Simulation summary

Task: estimate the ωB97X-D3(BJ) result for gaseous HfBr (name: hafnium monobromide).
Answer: distance between the hafnium and bromine atoms 2.457 Å